DFT results

Formula, Space group, System, Theory, Result
rhombohedral Zr₅C₃Si₂, R3̄m, at p = 12 GPa, LDA, lattice parameter a 3.213 Å; unit-cell edge length c 47.27 Å; calculated density 6.463 g/cm3; average nearest-neighbour interatomic distance 2.337 Å; shortest C–X distance (X in the first shell) 2.213 Å; longest C bond length in the first coordination shell 2.302 Å
MoSe₂, -, two-dimensional crystal, r²SCAN, lattice parameter a 3.319 Å; average nearest-neighbour interatomic distance 2.532 Å; height difference Δz between the highest and lowest atoms 3.311 Å; shortest Se–X distance (X in the first shell) 2.532 Å; longest Se bond length in the first coordination shell 2.532 Å
orthorhombic AlGaPAs, Pmm2, [010] axis strained uniaxially by -1.6%, PBEsol, lattice parameter a 3.935 Å; unit cell dimension b 3.873 Å; unit-cell edge length c 5.599 Å; calculated density 3.943 g/cm3; average nearest-neighbour interatomic distance 2.385 Å; shortest P–X distance (X in the first shell) 2.368 Å
Mn2NiO3, P-3m1, -1.6% uniaxial strain along [0001], PBEsol, lattice parameter a 3.085 Å; unit-cell edge length c 7.003 Å; calculated density 6.229 g/cm3; average nearest-neighbour interatomic distance 2.102 Å; shortest O–X distance (X in the first shell) 2.074 Å; longest O bond length in the first coordination shell 2.187 Å